Calculated properties

The (100) surface of Ta5Mo4 (I4/mmm) (9.6 Å film) was studied in r2SCAN meta-GGA, where its mean distance to the nearest neighbour equals 2.690 Å, its distance between the film's outermost nuclei equals 8.175 Å and its shortest distance between two atoms equals 2.573 Å.
A (1 1 0) slab of tetragonal Ti₅CrRh₄ intermetallic (P4/mmm) (8.4 Å thick film) was studied in r2SCAN meta-GGA (remark: doubtful), where its mean distance to the nearest neighbour equals 2.583 Å, its distance between the film's outermost nuclei equals 6.829 Å and its shortest distance between two atoms equals 2.468 Å.
A (1 1 0) slab of cubic AuCuSi (gold copper silicide) (F4̄3m) (4.0 Å thick film) was studied in r2SCAN meta-GGA, where its mean distance to the nearest neighbour equals 2.423 Å, its distance between the film's outermost nuclei equals 2.079 Å and its shortest distance between two atoms equals 2.416 Å.
A (112̄0) slab of anti-CdCl2-type Cs₂O (8.3 Å thick film) was studied in r2SCAN meta-GGA, where its mean distance to the nearest neighbour equals 2.671 Å, its distance between the film's outermost nuclei equals 6.734 Å and its shortest distance between two atoms equals 2.612 Å.
A (1 1 0) slab of tetragonal CoAgCu₄ intermetallic (P4mm) (7.3 Å thick film) was studied in r2SCAN meta-GGA, where its mean distance to the nearest neighbour equals 2.491 Å, its distance between the film's outermost nuclei equals 6.162 Å and its shortest distance between two atoms equals 2.434 Å.
Within r2SCAN meta-GGA, a (0 1 0) slab of orthorhombic La₂AlSi (lanthanum aluminum silicide) (Amm2) (9.0 Å thick film) is found to have a mean distance to the nearest neighbour of 2.828 Å, a distance between the film's outermost nuclei of 6.947 Å and a shortest distance between two atoms of 2.512 Å.
Within DFT (PBEsol), a (112̄0) slab of trigonal CdHgSSe (P3m1) (4.2 Å thick film) is found to have a mean distance to the nearest neighbour of 2.471 Å, a distance between the film's outermost nuclei of 2.754 Å and a shortest distance between two atoms of 2.426 Å.
A (101̄1) slab of rhombohedral Li₂BaCd₂Ge₂ (lithium barium cadmium germanide) (R3̄m) (7.8 Å thick film) was studied in r2SCAN meta-GGA, where its mean distance to the nearest neighbour equals 2.764 Å, its distance between the film's outermost nuclei equals 7.647 Å and its shortest distance between two atoms equals 2.558 Å.